Calculated properties

r²SCAN predicts that NiZrS2 (Pnma, orthorhombic) has a bulk modulus B of 105 GPa.
r²SCAN predicts that Tl3SbS4 (I-43m, cubic) has a formation energy of -0.4 eV/atom.
GGA-PBE predicts that LiLa (P-6m2, hexagonal) has a formation energy of 0.1 eV/atom.
r2SCAN+U gives NiMnFeO4 (Imma, orthorhombic) a maximum local moment m_max of 3.68 μB, a magnetisation μ0M of 0.16 T and an energy by which FM order is favored over the best competing order of -166 meV per magnetic atom.
DD-r2SCANH gives spinel-like LiCoO2 an Eg^dir − Eg (DD-r2SCANH) of 0.00 eV.
HSE predicts that CdAs (P42/mnm) has a computed band gap of 0.5 eV.
HSE gives CaPdF4 (I4/mcm, tetragonal) a computed Eg^dir of 3.43 eV.
PBEsol, Reuss's bound at 300 K gives KCu6As3 (Cm, monoclinic) a Reuss lower bound on the bulk modulus at T = 300 K from GGA-PBEsol of 34 GPa.
r2SCAN+rVV10 gives Ni5Be3BiTe (P4/nmm, tetragonal) an average volume per atom of 14 Å³/atom.
G0W0 with spin-orbit coupling gives Ba2Bi2O2S3 (C2/m) a computed band gap of 2.1 eV.
HSE gives Co2I3Cl (C2) a magnetization M of 0.0 μB/atom.
r2SCAN+U+rVV10 predicts that MnGeO4 (I4_1md, tetragonal) has a spin polarisation of the current along its most favourable direction of 0.0 %, a largest altermagnetic band splitting of 0.00 eV, an avg. altermagnetic splitting ΔE_avg of 0.000 eV and an E(lowest non-altermagnetic order) − E(lowest altermagnetic order) of -2.5 meV per magnetic atom.